Calculated properties

zinc blende Si0.5Ge0.5, Hg_Si, ordered alloy, +1 charge state, S = 3/2, approximately Td symmetry
functional: DD-PBE0 on HSE06 geometries
remark: the ground state is unsure; probably depends on the cell's size; sensitive to the k-mesh
total germanium spin population: 1.73 electrons
total mercury spin population: 0.29 electrons
total silicon spin population: 0.99 electrons

amorphous In-Ga-Zn oxide (In:Ga:Zn = 1:2:1), Ga atom (bonded to 4 O; to 5 O without the defect; 2.51 Å from the defect) at an O vacancy holding one H (charge +1; as H on metal; the missing O was bonded to 2 In, 1 Ga and 1 Zn; nearest metals Zn at 2.0 Å, In at 2.2 Å, In at 2.3 Å, Ga at 2.5 Å and In at 3.3 Å)
functional: r2SCAN meta-GGA
remark: such values missed their lab check; a learned potential made the glass
nuclear quadrupole coupling constant C_Q of ⁷¹Ga: 12.6 MHz
asymmetry ηQ of the quadrupole coupling tensor: 0.45

SiO2/Si(001) stack (structure 2), Si atom (bonded to 4 O at 1.62 to 1.65 Å; 3.9 Å from the defect's centre; 2.3 Å into the amorphous SiO2 from the other interface) at interstitial H (charge +1; 5.4 Å into the amorphous SiO2 from the interface) in a stack
functional: HSE06 hybrid DFT
remark: one small model of the interface
Si IAO charge (ground state): 1.84 e

amorphous TiO2, reaction Ti-O + CH3OH → Ti-OCH3 + H-O of one molecule with one Ti-O bond, at one 1.95 Å bond picked as typical, with the attacked Ti bonded to 6 O, and the leaving O to 3 Ti at angles of 107° and 135° to the bond
functional: r²SCAN+rVV10
remark: a learned potential made the glass; other bonds change too; the attacked bond doesn't fully break
change in zero-point energy on reaction (from the free molecule and the empty glass): 0.13 eV